Computed values

When V$_{6}$RuCo (space group Pm$\bar{3}$, No. 200) is calculated with optB86b-vdW, the density of states within about 0.2 eV of the Fermi level is 0.892 states/eV per atom.